We ran the single-layer tool (HSE06, on r²SCAN+rVV10's structure) on tetragonal Pb₂Bi₂O₄Te (space group I4/mmm) (orbitals: Bi O Pb Te) and found that its isolated monolayer bandgap (HSE06) is 0.75 eV.
When fcc La (space group Fm-3m) is calculated with r2SCAN meta-GGA, the formation energy per atom is 0.01 eV per atom.
We ran r2SCAN meta-GGA on monoclinic Gd₂Mn₂O₇ (space group P2₁) and found that its formation energy per atom is -2.85 eV per atom.
When orthorhombic Sb₂TeSe₂ (101) (space group Pnma) is calculated with r²SCAN+rVV10, the surface formation energy is 0.29 J/m².
We ran r2SCAN meta-GGA on tetragonal RhIr (space group I4₁/amd) and found that its formation energy per atom is -0.03 eV per atom.
We ran r2SCAN meta-GGA on Tm2TiO5 (space group Pnma) and found that its volume is 12.8 A^3/atom.
We ran r2SCAN meta-GGA on hexagonal Re₂PtC (0001) (space group P6₃/mmc) and found that its electron work function is 5.91 eV.
We ran r2SCAN meta-GGA on tetragonal CaNiSi (space group P4/nmm) and found that its calculated density is 3.82 g/cc, its decomposition energy ΔE_d (compound minus competing phases) is 15 meV/atom, its atomization energy per atom is 4.38 eV per atom and its density of states at the Fermi energy is 0.64 per eV per atom.
When TiVN2 (space group R-3m) is calculated with DFT (PBEsol), the shear modulus G is 198 GPa and the modulus of elasticity is 493 GPa.
When tetragonal Zr₆Ni₇Sn₆ (100) (space group P4̄m2) (spin-restricted) is calculated with r2SCAN meta-GGA, the surface formation energy is 1.90 J/m².
When LiRe3N6 (space group P63/mcm) is calculated with r2SCAN meta-GGA, the magnetic moment is 0.00 μB per atom.
When orthorhombic ZnIn₂SiN₄ (space group Pmn2₁) is calculated with r2SCAN meta-GGA, the calculated density is 6.17 g/cc, the decomposition energy ΔE_d (compound minus competing phases) is 36 meV/atom and the atomization energy per atom is 4.25 eV per atom.
When triclinic SnMoAs₂₂Te₁₂Se₂₄ (space group P1) is calculated with r²SCAN+rVV10, the shear modulus G is 18 GPa and the modulus of elasticity is 45 GPa.
We ran r²SCAN+rVV10 on orthorhombic sulfuryl fluoride (010) (space group Fmm2) and found that its surface formation energy is 0.12 J/m².
When the (210) surface of BaWS4 (space group Pnma) is calculated with r²SCAN+rVV10 (remark: perhaps lowered by a distortion), the surface formation energy is 0.30 J/m².
When orthorhombic Ba₃₉TcBi₁₆O₁₆ (space group Fmm2) is calculated with r²SCAN+rVV10, the formation energy per atom is -1.86 eV per atom.
When Fe5Ga (space group Cmmm) is calculated with r2SCAN meta-GGA, the magnetic moment is 2.19 μB per atom.
We ran r2SCAN meta-GGA on tetragonal Be₄ThN₄ (space group I422) and found that its volume is 11.2 A^3/atom.
We ran r2SCAN meta-GGA on the (001) surface of V18Si18As17Te (space group Cmm2) and found that its surface formation energy is 0.73 J/m².
When orthorhombic W₁₆Mo₁₅Sb (space group Immm) is calculated with r2SCAN meta-GGA, the magnetic moment is 0.00 μB per atom.
We ran an optimally tuned hybrid (PBE-based, with a spin-orbit correction) on CaAl2Si2-type BaCd₂As₂ and found that its calculated energy difference ΔE_g between the smallest direct and fundamental band gaps using the optimally tuned (OT) hybrid is 0.00 eV.
We ran r2SCAN meta-GGA on monoclinic Na₃AuGa₄Si₈O₂₄ (space group P2) and found that its bulk modulus K is 133 GPa.
We ran PET-MAD, by classical dynamics on orthorhombic ZrNiSb (space group Pnma) (temperature: 1600) and found that its mean CLTE, 300 K to 1600 K (MD, universal potential) is 19.8 10⁻⁶/K.
We ran r2SCAN meta-GGA on tetragonal FeGaN₂ (space group I4̄2d) and found that its formation energy per atom is -0.34 eV per atom.